[r2SCAN+rVV10] F substituting for S beside an empty S site in the other S sublayer of an unsupported 2H-WS2 monolayer: most stable charge with Fermi level in mid gap = 0.00 e
[transition-state theory on HSE06-D3(BJ)//r2SCAN+rVV10] clean (110) surface of GaAs, reaction SbH3(g) → SbH2* + H* (dissociative adsorption; SbH2 goes to the Ga atom and H to the As atom) at two bonded surface atoms (bare Ga and bare As), lateral cell area of 1.35 nm² (remark: r2SCAN+rVV10 missed its lab check on barriers): log10 of the rate of crossing the barrier in s⁻¹ (from the gas at 1 Torr, per free site, 400 °C) = 1.1, log10 of the rate of crossing the barrier in s⁻¹ (from the gas at 1 Torr, per free site, 550 °C) = 1.4, log10 of the rate of crossing the barrier in s⁻¹ (from the gas at 1 Torr, per free site, 700 °C) = 1.7, log10 of the rate constant of crossing the barrier in s⁻¹ (from the adsorbed state, 400 °C) = 5.4, log10 of the rate constant of crossing the barrier in s⁻¹ (from the adsorbed state, 550 °C) = 6.7, log10 of the rate constant of crossing the barrier in s⁻¹ (from the adsorbed state, 700 °C) = 7.7
[LAK on r2SCAN geometries] amorphous In-Ga-Zn-O (In:Ga:Zn = 3:2:1), In atom (bonded to 5 O; 3.59 Å from the defect) at an O vacancy (charge 0; the missing O was bonded to 1 In and 2 Ga; nearest metals Ga at 1.5 Å, Ga at 1.7 Å, In at 2.7 Å, Ga at 3.3 Å and Zn at 3.6 Å) (remark: such values missed their lab check, which had only other elements; a learned potential made the glass): quadrupole coupling C_Q of ¹¹⁵In = -209 MHz
[r²SCAN] non-crystalline In-Zn oxide of metal composition In:Zn = 1:5, O atom (bonded to 1 In and 3 Zn; 3.41 Å from the defect) at interstitial H (charge -1; as a hydroxyl; nearest metals Zn at 2.4 Å, Zn at 2.5 Å, Zn at 2.7 Å, Zn at 2.8 Å and Zn at 2.8 Å) (remark: such values missed their lab check; a learned potential made the glass; it may ionize in a larger cell; metals trap two of the electrons, and in HSE06 such forms are almost never as stable as charge +1): quadrupole coupling C_Q of ¹⁷O = -1.99 MHz, field-gradient asymmetry η = 0.81
[rev-vdW-DF2] Ir substituting for one Ti atom at a depth of 1.1 Å in Si/Ti-terminated Ti5Si3(0001): height of Ir above the clean surface's top atoms = -1.26 Å, displacement of Ir from the lattice site = 0.13 Å, distance from Ir to the nearest Si = 2.46 Å, distance from Ir to the nearest Ti = 2.57 Å, Bader charge of Ir = -1.48 e, largest displacement of a host atom = 0.20 Å
[r²SCAN] Si4O5N2 on Si(001), Si dangling bond (backed by three Si, a model of the Pb1 centre) with Al in place of the Si near the interface, 1.1 Å into the Si from interface 2 (remark: one site in one model; shallow levels aren't counted): stable charge with the Fermi level at the VBM of Si = 2 e, stable charge with the Fermi level at the CBM of Si = 0.00 e
[r2SCAN on HSE06 geometries] alpha-aluminium oxide [R-3c], Pb_Al center, charge 0, spin 1/2, about C3 symmetry, nucleus: O with 4 Al at 1.81 to 2.01 Å, 4.21 Å from the atom with the most spin, mean of 3 alike (remark: the sign means little, as η is near 1): quadrupole coupling eQVzz/h of ¹⁷O = -2.14 MHz
[PBE0-D3(BJ) on r2SCAN+rVV10 geometries] amorphous Si36O75H6 cell representing SiO2 with one OH per six silicon atoms, reaction Si-O + H2S → Si-SH + H-O of one molecule with one Si-O bond, 3-bond average, typical sites (remark: barely checked against measurements; the glass is a bond-switching model; probably about 0.2 eV too low, to judge by coupled cluster on molecules; at some sites the attacked bond doesn't fully break): transition-state energy (relative to the free gas and the empty glass) = 2.21 eV, activation barrier (from the molecule's lowest state beside the bond) = 2.35 eV
[PBEsol] hcp Ru (21-31) twin boundary, F segregant, solute coverage of one atom per 0.93 nm² (remark: the same calculation in r2SCAN missed its lab check): segregation energy from a substitutional site in bulk Ru (negative if bound) (most stable site) = -2.24 eV
[PBEsol] Cu [Fm-3m], solute Sb on the (100) surface, unreconstructed, with the step along [011], on the vicinal (9 -1 1) surface with terraces 11.4 Å wide, one Sb per 7.6 Å of step, with Sb in place of a top-layer Cu atom at the step's foot (remark: converged only to about 0.04 eV): change in the work function from the clean surface's = 0.00 eV
[RPBE//rev-vdW-DF2] the reaction SiH(CH3)3* → SiH(CH3)2* + CH3* on Mo(110) precovered with 10.7 F per nm², 1.12 nm² cell (remark: the layer has a lower arrangement that the search missed; the layer rearranges into a higher form than its reference, and a lower one may exist; only an estimate, as no saddle converged): energy of the transition state relative to the gas-phase reactant = 1.76 eV
[RPBE//rev-vdW-DF2] SiBr3Cl* dissociation to SiBr2Cl* + Br* over Si-terminated HfSi(210) (lattice constants b < c < a) (remark: not checked against measurements): reaction energy (each species adsorbed separately) = -2.09 eV
[r2SCAN+rVV10] otherwise adsorbate-free GaSb(110) surface, reaction CH3* + H* → CH4(g) (recombinative desorption) at two bonded surface atoms (Ga-CH3 and Sb-H), lateral cell area of 1.58 nm²: Bader charge of the reacting Sb atom at the transition state = -0.22 e, Bader charge of the reacting Ga atom at the transition state = 0.58 e, Bader charge of the reacting H atom at the transition state = -0.10 e, Bader charge of the reacting C atom at the transition state = -0.36 e
[DD-PBE0 on HSE06 geometries] zinc blende SiGe, Co_Si center, an ordered alloy, charge -1, spin 1, about Cs symmetry, nucleus: Si with 4 Ge at 2.41 to 2.42 Å, 3.9 Å from the atom with the most spin, mean of 2 alike: net spin on the atom (in its Voronoi cell) = -0.004 electrons
[rev-vdW-DF2] the reaction CH3OH* → CH2OH* + H* on Rh(111) precovered with 3.0 PF3 per nm², 1.01 nm² cell (remark: this method missed its lab check on clean surfaces' barriers): activation barrier from the adsorbed reactant = 0.67 eV, reverse activation barrier from the separately adsorbed products = 0.78 eV, energy of the transition state less that on the clean surface, both relative to the gas = -0.13 eV
[r²SCAN] non-crystalline Ga-Zn oxide of metal composition Ga:Zn = 1:5, O atom (bonded to 1 Ga and 3 Zn; 3.58 Å from the defect) at interstitial H (charge -1; as H on metal; nearest metals Zn at 1.6 Å, Zn at 1.8 Å, Zn at 3.0 Å, Zn at 3.0 Å and Zn at 3.2 Å) (remark: such values missed their lab check; a learned potential made the glass; usually not the lowest form at this charge): quadrupole coupling C_Q of ¹⁷O = 2.82 MHz, field-gradient asymmetry η = 0.48